Computed values

Crystal	Space group	Case	Theory	Remark	Result
Si7C	#8	Ga substitutional on C (Ga_{C}) (site 2 of 2), 1 in 4	DFT (r2SCAN)	-	density of states within about 0.4 eV of the Fermi level 0.130 states/eV per atom
Ta4WTe10	#8	Br substitutional on Te (Br_{Te}) (site 5 of 10), 1 in 30	rVV10	-	density of states within about 0.4 eV of the Fermi level 0.621 states/eV per atom
TiW	#139	Hf substitutional on Ti (Hf_{Ti}) (14-fold site), 1 in 16	MVS	-	density of states within about 0.4 eV of the Fermi level 1.226 states/eV per atom
SrMo31	#225	-	DFT (LDA)	-	density of states within about 0.4 eV of the Fermi level 0.639 states/eV per atom
Sr2YAg2	#127	Cd substitutional on Ag (Cd_{Ag}), 1 in 12	DFT (r2SCAN)	-	density of states within about 0.4 eV of the Fermi level 0.856 states/eV per atom
V4AuAlC2	#187	-	DFT (r2SCAN)	-	density of states within about 0.4 eV of the Fermi level 0.557 states/eV per atom
Ti4PdS8	#12	-	AM05	-	density of states within about 0.4 eV of the Fermi level 0.384 states/eV per atom
Sr2Au3Zn4Sn	#115	-	DFT (LDA)	-	density of states within about 0.4 eV of the Fermi level 0.436 states/eV per atom
Hf2Zr2NbS10	P3m1	neutral S vacancy (site 8 of 10), 45-atom cell	HISS	-	density of states within about 0.4 eV of the Fermi level 0.286 states/eV per atom
Po	R-3m	neutral C interstitial, 32-atom cell	DFT (r2SCAN)	-	density of states within about 0.4 eV of the Fermi level 0.580 states/eV per atom
Zr5Ti3N8	P2/m	-	DFT-PBEsol	-	density of states within about 0.4 eV of the Fermi level 0.367 states/eV per atom
Zr3TaN4	#166	neutral N vacancy (V_{N}) (next to 6 Zr), 32-atom cell	DFT-PBEsol	-	density of states within about 0.4 eV of the Fermi level 0.354 states/eV per atom
Ga6Al2N7P	#156	neutral N vacancy (V_{N}) (site 4 of 7), 48-atom cell	HISS	-	density of states within about 0.4 eV of the Fermi level 0.066 states/eV per atom
MgRuFeP2	I-4m2	Ni substituting for Ru, 1 in 5	DFT-PBEsol	-	density of states within about 0.4 eV of the Fermi level 0.517 states/eV per atom
Ti2Nb4CN5	#1	neutral Nb vacancy (V_{Nb}) (site 1 of 4), 36-atom cell	BEEF-vdW	-	density of states within about 0.4 eV of the Fermi level 0.389 states/eV per atom
Ca2LaCu4Ga2	C2/m	neutral Ca vacancy, 27-atom cell	r²SCAN+rVV10	-	density of states within about 0.4 eV of the Fermi level 0.536 states/eV per atom
NpAsS	#129	neutral interstitial H atom (H_{i}), 24-atom cell	DFT-PBEsol	-	density of states within about 0.4 eV of the Fermi level 1.621 states/eV per atom; spin polarisation near the Fermi level 85.09 %; net spin moment of the cell 27.93 μB; largest spin moment on one atom 3.148 μB
B20 PtAl	-	Sn substitutional on Pt (Sn_{Pt}), 1 in 16	r²SCAN+SOC	-	density of states within about 0.4 eV of the Fermi level 0.227 states/eV per atom
Zr2InN MAX phase	-	S substitutional on N (S_{N}), 1 in 8	DFT (LDA)	-	density of states within about 0.4 eV of the Fermi level 0.424 states/eV per atom
Ta5W2CN6	#156	O substitutional on N (O_{N}) (site 3 of 6), 16.7% O	mBEEF	-	density of states within about 0.4 eV of the Fermi level 0.304 states/eV per atom
NbCo4Ni	#216	neutral Nb vacancy (V_{Nb}), 24-atom cell	AM05	-	density of states within about 0.4 eV of the Fermi level 1.456 states/eV per atom; spin polarisation near the Fermi level -62.20 %; net spin moment of the cell 23.08 μB; largest spin moment on one atom 1.473 μB
Mn3FeAl4	#123	Zn substitutional on Fe (Zn_{Fe}), 1 in 4	DFT (r2SCAN)	doubtful: the cell isn't fully relaxed	density of states within about 0.4 eV of the Fermi level 0.530 states/eV per atom; spin polarisation near the Fermi level -37.26 %; net spin moment of the cell 37.12 μB; largest spin moment on one atom 2.906 μB
La2PdZn4Ga3	#115	-	DFT-PBEsol	-	density of states within about 0.4 eV of the Fermi level 0.474 states/eV per atom
Ga4NAs3	#38	Zn substitutional on Ga (Zn_{Ga}) (next to 2 N), 1 in 16	r²SCAN+SOC	-	density of states within about 0.4 eV of the Fermi level 0.155 states/eV per atom
Nb2C	Pnma	-	vdW-DF3-opt1	-	density of states within about 0.4 eV of the Fermi level 0.508 states/eV per atom
Pt7Ge	Fm-3m	-	DFT-PBEsol	-	density of states within about 0.4 eV of the Fermi level 0.950 states/eV per atom
CsCl-type LiPb	-	In substitutional on Pb (In_{Pb}), 1 in 16	LAK	-	density of states within about 0.4 eV of the Fermi level 0.325 states/eV per atom
Ta2IrNiSi4	#6	-	GAM	-	density of states within about 0.4 eV of the Fermi level 0.367 states/eV per atom
TaNb6C2N5	#187	Pb substitutional on Nb (Pb_{Nb}) (site 1 of 3), 16.7% Pb	MGGAC	-	density of states within about 0.4 eV of the Fermi level 0.379 states/eV per atom
ordered Hf0.5Ti0.5Te2	#10	Ta substitutional on Hf (Ta_{Hf}), 1 in 4	optB88-vdW	-	density of states within about 0.4 eV of the Fermi level 0.525 states/eV per atom
Ti2Ag	#139	-	HISS	-	density of states within about 0.4 eV of the Fermi level 0.389 states/eV per atom
IrCo14Ni	#123	-	DFT (r2SCAN)	-	density of states within about 0.4 eV of the Fermi level 0.805 states/eV per atom; spin polarisation near the Fermi level -65.47 %; largest spin moment on one atom 2.002 μB